Calculated properties

MnMgP2O7 [P21/c]
functional: r²SCAN+U
magnetization M: 0.00 μB/atom

Sc5SiTe4 [I4/m]
functional: r²SCAN
magnetization M: 0.07 μB/atom

lanthanum manganese arsenide LaMnAs2 [P4/nmm]
functional: r²SCAN
magnetization M: 0.00 μB/atom

rubidium thallium bismuth bromide RbTlBiBr6 [P312]
functional: r²SCAN+rVV10
magnetization M: 0.00 μB/atom

manganese palladium telluride Mn3Pd12Te [P4/mmm]
functional: r²SCAN
magnetization M: 0.94 μB/atom

thallium neptunium titanium telluride Tl3NpTi2Te6 [C2/m]
functional: r²SCAN+rVV10
magnetization M: 0.00 μB/atom

C6H16Cl4MnN2 [P21/m]
functional: r²SCAN+rVV10
magnetization M: 0.00 μB/atom

LaCr(AsO4)2 [P-3m1]
functional: r²SCAN+U
magnetization M: 0.00 μB/atom

cesium magnesium uranium bromide CsMgUBr6 [P-31c]
functional: r²SCAN+U
magnetization M: 0.33 μB/atom

lead ytterbium oxide Pb3Yb4O12 [P-1]
functional: r²SCAN
magnetization M: 0.00 μB/atom

thallium yttrium neptunium telluride Tl3YNp2Te6 [C2/m]
functional: r²SCAN+rVV10
magnetization M: 0.67 μB/atom

Hf-Zr-Co-In compound Hf2Zr2Co2In5 [P2/m]
functional: r²SCAN
magnetization M: 0.00 μB/atom

barium protactinium plutonium oxide Ba3PaPu2O9 [C2/m]
functional: r²SCAN+U
magnetization M: 0.00 μB/atom

Tl2UPuBr8 [P2/m]
functional: r²SCAN+U
magnetization M: 0.67 μB/atom

titanium chromium germanide TiCrGe [P-62m]
functional: r²SCAN
magnetization M: 0.58 μB/atom

Ti3VSb2(PO4)6 [R3]
functional: r²SCAN+U
magnetization M: 0.03 μB/atom

Rb2NpO2Br4 [C2/m]
functional: r²SCAN+U
magnetization M: 0.00 μB/atom

Ti-W-Co compound Ti9W4Co [P63/mmc]
functional: r²SCAN
magnetization M: 0.00 μB/atom

Sc-Rh-Ga-Sn compound Sc2Rh4GaSn [R-3m]
functional: r²SCAN
magnetization M: 0.06 μB/atom

CaLa3Y3 [P-1]
functional: r²SCAN
magnetization M: 0.00 μB/atom

LuFe4Al8 [I4/mmm]
functional: r²SCAN
magnetization M: 0.52 μB/atom

Cu3Mg(OH)6Cl2 [P-3m1]
functional: r²SCAN+rVV10
magnetization M: 0.17 μB/atom

AmCa2SbO6 [Pc]
functional: r²SCAN
magnetization M: 0.60 μB/atom

lithium neptunium zirconium selenide LiNpZrSe4 [Imma]
functional: r²SCAN+rVV10
magnetization M: 0.57 μB/atom